Simulation summary

LiLu2Ru (space group Fm-3m), (100) slab / r²SCAN+rVV10 / surface energy 1.34 J/m2
H in a dilute Al–Sc alloy (2500 ppm Sc) at 105 °C / PBE with harmonic transition-state theory and trapping / log10 permeability (mol/m/s/Pa^0.5) -18.56
ZrNb (space group Pm-3m), (111) slab / r²SCAN / electron work function 3.57 eV
Ti3CuC2 MAX phase / r²SCAN (remark: the magnetic order is undecided) / maximum local magnetic moment 0.10 μB / μ_0M_s 0.10 T / magnitude of the spin polarisation P at the Fermi energy 35 % / energetic preference for ferromagnetism over the lowest-lying alternative ordering 3 meV per magnetic atom
Ba3MgTe2S3 (space group P63/mcm), (11-20) slab / r²SCAN+rVV10 / surface energy 0.49 J/m2
NaLiMoO4 (space group P4122) / r²SCAN / theoretical energy gap 4.62 eV
MgMo2Ga4 (space group I4/mmm) / r²SCAN / net magnetic moment μ 0.00 Bohr magnetons per atom
H|Si1Ge1Si1|H at +0.5% strain with 25×10¹² holes per cm² / Quantum ESPRESSO (PBE, charged gate) / ΔEg (Stark) -16 meV / voltage on the gate -1.87 V / SiO₂-equivalent thickness of the total gate capacitance 1.76 nm
magnesia (space group P63/mmc) / r²SCAN / E_f -2.92 eV atom⁻¹ [measured: MgO (phase not stated): formation enthalpy -601.7 kJ/mol (298 K, macrocrystalline)]
EuIrP (space group P213), (110) slab / RPBE / RPBE-calculated nitrogen adsorption energy ΔE_N* -0.15 eV
AlN: AlN with 3 N, 1 Sc and 1 Si added, and 2 Al removed, in charge state +1, structure b63bb8 / our DFT code (PBEsol) / total energy change from the initial state 0.71 eV
HfNF (space group Fdd2) / r²SCAN / D_calc 9.56 g/cc / energy relative to competing phases 27 meV per atom
NaLiO2 (space group P63/mmc) / HSE06 / theoretical minimum direct band gap 3.71 eV
Cs2CdO2 (space group I4/mmm) / r²SCAN+rVV10 / E_f -1.24 eV atom⁻¹
Si supercell with 3 Si removed and 1 As and 1 C inserted (structure 393458) / our DFT code (PBEsol) / total energy change from the initial state -0.61 eV
GaSbO4 (space group Cmmm) / HSE06 / theoretical energy gap 2.68 eV
La2Cu2In (space group P4/mbm) / r²SCAN / net magnetic moment μ 0.00 Bohr magnetons per atom
Cu2O, doped with 10^19.85 cm⁻³ Na, grown at 1100 °C with anion share 1 / VASP (PBEsol) / EA − EV 0.145 eV
indium oxychloride (space group P4/nmm) / r²SCAN / net magnetic moment μ 0.00 Bohr magnetons per atom
Ce2ThO6 (space group P-3m1) / r²SCAN / volume 13.8 Å3/atom
KAuGe (space group P63/mmc), (0001) slab / PBE / surface energy 0.34 J/m2
TmNi2In (space group Pmma) / r²SCAN (remark: 4f moments left out) / net magnetic moment μ 0.00 Bohr magnetons per atom
HgCd2Cl6 (space group C2/m) / r²SCAN+D4 / CBM effective mass 0.54 m_e
Ga2SeS2 (space group Imm2) / HSE06 / theoretical minimum direct band gap 1.84 eV